Calculated properties

tetragonal Pu3Si2 (P4/mbm, #127) by PET-OMat-S (machine-learned potential) (remark: without LO-TO splitting) -> top zone-centre optical mode 352 cm⁻¹
tetragonal CoPtSi (P4/nmm, #129) by DFT (PBEsol) (remark: without LO-TO splitting) -> top zone-centre optical mode 442 cm⁻¹
tetragonal SmTeF (P4/nmm, #129) by SevenNet-l3i5 (machine-learned potential) (remark: without LO-TO splitting) -> top zone-centre optical mode 242 cm⁻¹
triclinic MgGa2S2Se2 (P1, #1) by PET-OMat-S (machine-learned potential) (remark: without LO-TO splitting) -> top zone-centre optical mode 331 cm⁻¹
monoclinic FePd2Ni (P2/m, #10) by DFT (PBEsol) (remark: without LO-TO splitting) -> top zone-centre optical mode 272 cm⁻¹
rhombohedral Ge7Si6C (R3m, #160) by MACE-MPA-0 (machine-learned potential) (remark: without LO-TO splitting) -> top zone-centre optical mode 612 cm⁻¹
tetragonal Mn2AlZn (P4/mmm, #123) by SevenNet-0 (machine-learned potential) (remark: without LO-TO splitting) -> top zone-centre optical mode 291 cm⁻¹
MnCoSi (I4mm) by DFT (PBEsol) (remark: without LO-TO splitting) -> top zone-centre optical mode 398 cm⁻¹